Computed values

3C-carborundum (F-43m, #216), diffusion of C-site O via C vacancies, path: the lowest for long-range travel, charge +2
functional: r²SCAN
remark: a rival form or path lies close; not checked against measurements
migration barrier at a hydrostatic volume change of -1.5%: 5.037 eV
migration barrier at a hydrostatic volume change of +1.5%: 4.834 eV
migration barrier at -2% biaxial strain in the (001) plane in the most favourable orientation: 5.016 eV
migration barrier at +2% biaxial strain in the (001) plane in the most favourable orientation: 4.554 eV
migration barrier at -1% strain under uniaxial stress along [110] in the most favourable orientation: 4.936 eV
migration barrier at +1% strain under uniaxial stress along [110] in the most favourable orientation: 4.920 eV

HfZrO4 (Pc), W migration by the interstitial mechanism, an ordered alloy, path: the lowest for long-range travel along one line, charge +2
functional: r²SCAN
remark: a rival form or path lies close; a doubtful electronic state; not checked against measurements
migration barrier at a hydrostatic volume change of -1.5%: 2.932 eV
migration barrier at a hydrostatic volume change of +1.5%: 3.077 eV
migration barrier at -2% biaxial strain in the (001) plane: 2.553 eV
migration barrier at +2% biaxial strain in the (001) plane: 3.364 eV
migration barrier at -1% strain under uniaxial stress along [100]: 3.008 eV
migration barrier at +1% strain under uniaxial stress along [100]: 3.021 eV

MnP-type NiSi (Pnma), Al migration by the vacancy mechanism, path: the lowest for long-range travel along one line, on Ni's site, paired with a vacancy of Ni
functional: PBEsol
remark: a rival form or path lies close; not checked against measurements
migration barrier at a hydrostatic volume change of -1.5%: 2.638 eV
migration barrier at a hydrostatic volume change of +1.5%: 2.409 eV
migration barrier at +2% biaxial strain in the (001) plane: 2.157 eV
migration barrier at -1% strain under uniaxial stress along [100]: 2.621 eV
migration barrier at +1% strain under uniaxial stress along [100]: 2.424 eV

elemental ruthenium, diffusion of Ru-site Nb via Ru vacancies, path: the lowest for long-range travel
functional: PBEsol
remark: a rival form or path lies close; this method missed its lab check
migration barrier at a hydrostatic volume change of -1.5%: 2.596 eV
migration barrier at a hydrostatic volume change of +1.5%: 2.415 eV
migration barrier at -2% biaxial strain in the (001) plane: 2.620 eV
migration barrier at +2% biaxial strain in the (001) plane: 2.338 eV
migration barrier at -1% strain under uniaxial stress along [100] in the most favourable orientation: 2.471 eV
migration barrier at +1% strain under uniaxial stress along [100] in the most favourable orientation: 2.435 eV

magnesium monoxide, C_i migration, path: the lowest for long-range travel, charge 0
functional: r²SCAN
remark: the supercell may bias an open shell's anisotropy; not checked against measurements
migration barrier at a hydrostatic volume change of -1.5%: 2.917 eV
migration barrier at a hydrostatic volume change of +1.5%: 2.890 eV
migration barrier at -2% biaxial strain in the (001) plane in the most favourable orientation: 2.723 eV
migration barrier at +2% biaxial strain in the (001) plane in the most favourable orientation: 2.600 eV
migration barrier at -1% strain under uniaxial stress along [110] in the most favourable orientation: 2.900 eV
migration barrier at +1% strain under uniaxial stress along [110] in the most favourable orientation: 2.811 eV

rock-salt titanium(IV) carbide, B_i migration, path: the lowest for long-range travel
functional: PBEsol
remark: not checked against measurements
migration barrier at a hydrostatic volume change of -1.5%: 1.657 eV
migration barrier at a hydrostatic volume change of +1.5%: 1.499 eV
migration barrier at -2% biaxial strain in the (001) plane in the most favourable orientation: 1.588 eV
migration barrier at +2% biaxial strain in the (001) plane in the most favourable orientation: 1.244 eV
migration barrier at -1% strain under uniaxial stress along [100] in the most favourable orientation: 1.521 eV
migration barrier at +1% strain under uniaxial stress along [100] in the most favourable orientation: 1.496 eV

α-quartz germanium(IV) oxide (P3121, #152), C_i migration, path: the lowest for long-range travel along one line, charge 0
functional: r²SCAN
remark: a rival form or path lies close; not checked against measurements
migration barrier at a hydrostatic volume change of -1.5%: 2.845 eV
migration barrier at a hydrostatic volume change of +1.5%: 2.798 eV
migration barrier at -2% biaxial strain in the (001) plane: 3.054 eV
migration barrier at +2% biaxial strain in the (001) plane: 2.607 eV
migration barrier at -1% strain under uniaxial stress along [100] in the most favourable orientation: 2.866 eV
migration barrier at +1% strain under uniaxial stress along [100] in the most favourable orientation: 2.794 eV

bixbyite In2O3 (Ia-3), Fe migration by the vacancy mechanism, path: the lowest for long-range travel, on In's site, paired with a vacancy of In, charge -3
functional: r²SCAN
remark: a rival form or path lies close; the supercell may bias an open shell's anisotropy; not checked against measurements
migration barrier at a hydrostatic volume change of -1.5%: 1.903 eV
migration barrier at a hydrostatic volume change of +1.5%: 1.917 eV
migration barrier at -2% biaxial strain in the (001) plane in the most favourable orientation: 1.736 eV
migration barrier at +2% biaxial strain in the (001) plane in the most favourable orientation: 1.750 eV
migration barrier at -1% strain under uniaxial stress along [110] in the most favourable orientation: 1.851 eV
migration barrier at +1% strain under uniaxial stress along [110] in the most favourable orientation: 1.904 eV

A-type lanthanum sesquioxide, W_i migration, path: the lowest for long-range travel within one plane, charge +2
functional: r²SCAN
remark: not checked against measurements
migration barrier at a hydrostatic volume change of -1.5%: 2.525 eV
migration barrier at a hydrostatic volume change of +1.5%: 1.921 eV
migration barrier at -2% biaxial strain in the (001) plane: 2.101 eV
migration barrier at +2% biaxial strain in the (001) plane: 2.194 eV
migration barrier at -1% strain under uniaxial stress along [100] in the most favourable orientation: 2.129 eV
migration barrier at +1% strain under uniaxial stress along [100] in the most favourable orientation: 2.097 eV

aluminium nitride, Zn_i migration, path: the lowest for long-range travel within one plane, charge 0
functional: r²SCAN
remark: a rival form or path lies close; not checked against measurements
migration barrier at a hydrostatic volume change of -1.5%: 0.412 eV
migration barrier at a hydrostatic volume change of +1.5%: 0.354 eV
migration barrier at -2% biaxial strain in the (001) plane: 0.345 eV
migration barrier at +2% biaxial strain in the (001) plane: 0.436 eV
migration barrier at -1% strain under uniaxial stress along [100] in the most favourable orientation: 0.381 eV
migration barrier at +1% strain under uniaxial stress along [100] in the most favourable orientation: 0.430 eV

hexagonal close-packed titanium, F_i migration, path: the lowest for long-range travel
functional: PBEsol
remark: this method missed its lab check
migration barrier at a hydrostatic volume change of -1.5%: 1.421 eV
migration barrier at a hydrostatic volume change of +1.5%: 1.316 eV
migration barrier at -2% biaxial strain in the (001) plane: 1.410 eV
migration barrier at +2% biaxial strain in the (001) plane: 1.220 eV
migration barrier at +1% strain under uniaxial stress along [100] in the most favourable orientation: 1.346 eV

CuAu-type InGaAs2, Ti_i migration, an ordered alloy, path: the lowest for long-range travel within one plane, charge +2
functional: r²SCAN
remark: a rival form or path lies close; not checked against measurements
migration barrier at a hydrostatic volume change of -1.5%: 0.992 eV
migration barrier at a hydrostatic volume change of +1.5%: 0.845 eV
migration barrier at -2% biaxial strain in the (001) plane: 0.992 eV
migration barrier at +2% biaxial strain in the (001) plane: 0.858 eV
migration barrier at -1% strain under uniaxial stress along [100] of the tetragonal cell in the most favourable orientation: 0.938 eV
migration barrier at +1% strain under uniaxial stress along [100] of the tetragonal cell in the most favourable orientation: 0.905 eV

β-gallium sesquioxide (C2/m, #12), S_i migration, path: the lowest for long-range travel along one line, charge 0
functional: r²SCAN
remark: a rival form or path lies close; not checked against measurements
migration barrier at a hydrostatic volume change of -1.5%: 0.371 eV
migration barrier at a hydrostatic volume change of +1.5%: 0.471 eV
migration barrier at -2% biaxial strain in the (001) plane: 0.215 eV
migration barrier at +2% biaxial strain in the (001) plane: 0.609 eV
migration barrier at -1% strain under uniaxial stress along [100]: 0.411 eV
migration barrier at +1% strain under uniaxial stress along [100]: 0.429 eV

cassiterite (tin(IV) oxide), diffusion of Sn-site Si via Sn vacancies, path: the lowest for long-range travel along one line, charge -4
functional: r²SCAN
remark: a rival form or path lies close; not checked against measurements
migration barrier at a hydrostatic volume change of -1.5%: 2.439 eV
migration barrier at a hydrostatic volume change of +1.5%: 2.300 eV
migration barrier at -2% biaxial strain in the (001) plane: 2.814 eV
migration barrier at +2% biaxial strain in the (001) plane: 1.940 eV
migration barrier at -1% strain under uniaxial stress along [100] in the most favourable orientation: 2.412 eV
migration barrier at +1% strain under uniaxial stress along [100] in the most favourable orientation: 2.324 eV

anatase titanium(IV) oxide (I41/amd, #141), Cu_i migration, path: the lowest for long-range travel, charge +2
functional: r²SCAN
remark: the supercell may bias an open shell's anisotropy; not checked against measurements
migration barrier at a hydrostatic volume change of -1.5%: 0.942 eV
migration barrier at a hydrostatic volume change of +1.5%: 0.895 eV
migration barrier at -2% biaxial strain in the (001) plane: 0.835 eV
migration barrier at +2% biaxial strain in the (001) plane: 0.951 eV
migration barrier at -1% strain under uniaxial stress along [100] in the most favourable orientation: 0.836 eV
migration barrier at +1% strain under uniaxial stress along [100] in the most favourable orientation: 0.863 eV

elemental silicon, Mn_i migration, path: the lowest for long-range travel, charge +1
functional: r²SCAN
remark: this method missed its lab check
migration barrier at a hydrostatic volume change of -1.5%: 0.673 eV
migration barrier at a hydrostatic volume change of +1.5%: 0.553 eV
migration barrier at -2% biaxial strain in the (001) plane in the most favourable orientation: 0.700 eV
migration barrier at +2% biaxial strain in the (001) plane in the most favourable orientation: 0.519 eV
migration barrier at -1% strain under uniaxial stress along [110] in the most favourable orientation: 0.617 eV
migration barrier at +1% strain under uniaxial stress along [110] in the most favourable orientation: 0.571 eV

aluminium, diffusion of Al-site In via Al vacancies, path: the lowest for long-range travel
functional: PBEsol
remark: this method missed its lab check
migration barrier at a hydrostatic volume change of -1.5%: 0.728 eV
migration barrier at a hydrostatic volume change of +1.5%: 0.670 eV
migration barrier at -2% biaxial strain in the (111) plane in the most favourable orientation: 0.741 eV
migration barrier at +2% biaxial strain in the (111) plane in the most favourable orientation: 0.668 eV
migration barrier at -1% strain under uniaxial stress along [100] in the most favourable orientation: 0.681 eV
migration barrier at +1% strain under uniaxial stress along [100] in the most favourable orientation: 0.662 eV

wolfram, He_i migration, path: the lowest for long-range travel
functional: PBEsol
remark: this method missed its lab check
migration barrier at a hydrostatic volume change of -1.5%: 0.085 eV
migration barrier at a hydrostatic volume change of +1.5%: 0.069 eV
migration barrier at -2% biaxial strain in the (110) plane in the most favourable orientation: 0.059 eV
migration barrier at +2% biaxial strain in the (110) plane in the most favourable orientation: 0.022 eV
migration barrier at -1% strain under uniaxial stress along [100] in the most favourable orientation: 0.077 eV
migration barrier at +1% strain under uniaxial stress along [100] in the most favourable orientation: 0.064 eV

indium gallium zinc oxide (P2/m, #10), Mg_i migration, with its cations ordered, path: the lowest for long-range travel along one line, charge +2
functional: r²SCAN
remark: not checked against measurements
migration barrier at a hydrostatic volume change of -1.5%: 0.973 eV
migration barrier at a hydrostatic volume change of +1.5%: 1.009 eV
migration barrier at -2% biaxial strain in the (001) plane: 1.110 eV
migration barrier at +2% biaxial strain in the (001) plane: 0.865 eV
migration barrier at -1% strain under uniaxial stress along [100]: 1.047 eV
migration barrier at +1% strain under uniaxial stress along [100]: 0.943 eV

monoclinic hafnium(IV) oxide, Pd_i migration, path: the lowest for long-range travel within one plane, charge +2
functional: r²SCAN
remark: a rival form or path lies close; not checked against measurements
migration barrier at a hydrostatic volume change of -1.5%: 3.975 eV
migration barrier at a hydrostatic volume change of +1.5%: 3.477 eV
migration barrier at -2% biaxial strain in the (001) plane: 3.277 eV
migration barrier at -1% strain under uniaxial stress along [100]: 3.752 eV
migration barrier at +1% strain under uniaxial stress along [100]: 3.672 eV

molybdenum, B_i migration, path: the lowest for long-range travel
functional: PBEsol
remark: this method missed its lab check
migration barrier at a hydrostatic volume change of -1.5%: 1.263 eV
migration barrier at a hydrostatic volume change of +1.5%: 1.237 eV
migration barrier at -2% biaxial strain in the (110) plane in the most favourable orientation: 1.132 eV
migration barrier at +2% biaxial strain in the (110) plane in the most favourable orientation: 1.277 eV
migration barrier at -1% strain under uniaxial stress along [100] in the most favourable orientation: 1.174 eV
migration barrier at +1% strain under uniaxial stress along [100] in the most favourable orientation: 1.307 eV

theta-tantalum(III) nitride, C_i migration, path: the lowest for long-range travel
functional: PBEsol
remark: a rival form or path lies close; a doubtful electronic state; not checked against measurements
migration barrier at a hydrostatic volume change of -1.5%: 2.664 eV
migration barrier at a hydrostatic volume change of +1.5%: 2.744 eV
migration barrier at -2% biaxial strain in the (001) plane: 3.038 eV
migration barrier at +2% biaxial strain in the (001) plane: 2.419 eV
migration barrier at -1% strain under uniaxial stress along [100] in the most favourable orientation: 2.721 eV
migration barrier at +1% strain under uniaxial stress along [100] in the most favourable orientation: 2.585 eV

hafnium(IV) silicate (I41/amd, #141), Mg_i migration, path: the lowest for long-range travel along one line, charge +2
functional: r²SCAN
remark: not checked against measurements
migration barrier at a hydrostatic volume change of -1.5%: 0.366 eV
migration barrier at a hydrostatic volume change of +1.5%: 0.306 eV
migration barrier at -2% biaxial strain in the (001) plane: 0.453 eV
migration barrier at +2% biaxial strain in the (001) plane: 0.229 eV
migration barrier at -1% strain under uniaxial stress along [100] in the most favourable orientation: 0.409 eV
migration barrier at +1% strain under uniaxial stress along [100] in the most favourable orientation: 0.353 eV

quartz (silicon(IV) oxide) (P3221, #154), P_i migration, path: the lowest for long-range travel along one line, charge -1
functional: r²SCAN
remark: a rival form or path lies close; not checked against measurements
migration barrier at a hydrostatic volume change of -1.5%: 1.290 eV
migration barrier at a hydrostatic volume change of +1.5%: 1.415 eV
migration barrier at -2% biaxial strain in the (001) plane: 1.208 eV
migration barrier at +2% biaxial strain in the (001) plane: 1.528 eV
migration barrier at -1% strain under uniaxial stress along [100] in the most favourable orientation: 1.331 eV
migration barrier at +1% strain under uniaxial stress along [100] in the most favourable orientation: 1.412 eV

gold, diffusion of Au-site Ag via Au vacancies, path: the lowest for long-range travel
functional: PBEsol
remark: a rival form or path lies close; this method missed its lab check
migration barrier at a hydrostatic volume change of -1.5%: 0.697 eV
migration barrier at a hydrostatic volume change of +1.5%: 0.602 eV
migration barrier at -2% biaxial strain in the (111) plane in the most favourable orientation: 0.679 eV
migration barrier at +2% biaxial strain in the (111) plane in the most favourable orientation: 0.580 eV
migration barrier at -1% strain under uniaxial stress along [100] in the most favourable orientation: 0.627 eV
migration barrier at +1% strain under uniaxial stress along [100] in the most favourable orientation: 0.597 eV

cubic boron nitride, F_i migration, path: the lowest for long-range travel, charge -1
functional: r²SCAN
remark: depends on the cell's size; not checked against measurements
migration barrier at a hydrostatic volume change of -1.5%: 1.297 eV
migration barrier at a hydrostatic volume change of +1.5%: 1.153 eV
migration barrier at -2% biaxial strain in the (001) plane in the most favourable orientation: 1.311 eV
migration barrier at +2% biaxial strain in the (001) plane in the most favourable orientation: 0.983 eV
migration barrier at -1% strain under uniaxial stress along [110] in the most favourable orientation: 1.021 eV
migration barrier at +1% strain under uniaxial stress along [110] in the most favourable orientation: 0.924 eV

zinc-blende ZnS (F-43m), O migration by the vacancy mechanism, path: the lowest for long-range travel, on S's site, paired with a vacancy of S, charge +2
functional: r²SCAN
remark: not checked against measurements
migration barrier at a hydrostatic volume change of -1.5%: 1.956 eV
migration barrier at a hydrostatic volume change of +1.5%: 1.772 eV
migration barrier at -2% biaxial strain in the (001) plane in the most favourable orientation: 1.879 eV
migration barrier at +2% biaxial strain in the (001) plane in the most favourable orientation: 1.739 eV
migration barrier at -1% strain under uniaxial stress along [110] in the most favourable orientation: 1.868 eV
migration barrier at +1% strain under uniaxial stress along [110] in the most favourable orientation: 1.831 eV

elemental rhodium, O_i migration, path: the lowest for long-range travel
functional: PBEsol
remark: this method missed its lab check
migration barrier at a hydrostatic volume change of -1.5%: 1.508 eV
migration barrier at a hydrostatic volume change of +1.5%: 1.473 eV
migration barrier at -2% biaxial strain in the (111) plane in the most favourable orientation: 1.379 eV
migration barrier at +2% biaxial strain in the (111) plane in the most favourable orientation: 1.261 eV
migration barrier at -1% strain under uniaxial stress along [100] in the most favourable orientation: 1.480 eV
migration barrier at +1% strain under uniaxial stress along [100] in the most favourable orientation: 1.474 eV

diamond (carbon), Fe_i migration, path: the lowest for long-range travel, charge 0
functional: r²SCAN
remark: a rival form or path lies close; a doubtful electronic state; this method missed its lab check
migration barrier at a hydrostatic volume change of -1.5%: 1.173 eV
migration barrier at a hydrostatic volume change of +1.5%: 1.035 eV
migration barrier at -2% biaxial strain in the (001) plane in the most favourable orientation: 1.227 eV
migration barrier at +2% biaxial strain in the (001) plane in the most favourable orientation: 0.928 eV
migration barrier at -1% strain under uniaxial stress along [110] in the most favourable orientation: 1.241 eV
migration barrier at +1% strain under uniaxial stress along [110] in the most favourable orientation: 1.178 eV

CaF2-type cobalt disilicide, diffusion of Co-site Ga via Co vacancies, path: the lowest for long-range travel
functional: PBEsol
remark: not checked against measurements
migration barrier at a hydrostatic volume change of -1.5%: 3.295 eV
migration barrier at a hydrostatic volume change of +1.5%: 3.043 eV
migration barrier at -2% biaxial strain in the (001) plane in the most favourable orientation: 3.215 eV
migration barrier at +2% biaxial strain in the (001) plane in the most favourable orientation: 3.005 eV
migration barrier at -1% strain under uniaxial stress along [100] in the most favourable orientation: 3.169 eV
migration barrier at +1% strain under uniaxial stress along [100] in the most favourable orientation: 3.127 eV

C54-titanium disilicide, O_i migration, path: the lowest for long-range travel along one line
functional: PBEsol
remark: a rival form or path lies close; not checked against measurements
migration barrier at a hydrostatic volume change of -1.5%: 0.435 eV
migration barrier at a hydrostatic volume change of +1.5%: 0.377 eV
migration barrier at -2% biaxial strain in the (001) plane: 0.686 eV
migration barrier at +2% biaxial strain in the (001) plane: 0.172 eV
migration barrier at -1% strain under uniaxial stress along [100]: 0.414 eV
migration barrier at +1% strain under uniaxial stress along [100]: 0.396 eV

ZnTe (F-43m), H migration by the interstitial mechanism, path: the lowest for long-range travel, charge +1
functional: r²SCAN
remark: a rival form or path lies close; not checked against measurements
migration barrier at a hydrostatic volume change of -1.5%: 0.425 eV
migration barrier at a hydrostatic volume change of +1.5%: 0.494 eV
migration barrier at -2% biaxial strain in the (001) plane in the most favourable orientation: 0.375 eV
migration barrier at +2% biaxial strain in the (001) plane in the most favourable orientation: 0.481 eV
migration barrier at -1% strain under uniaxial stress along [110] in the most favourable orientation: 0.422 eV
migration barrier at +1% strain under uniaxial stress along [110] in the most favourable orientation: 0.471 eV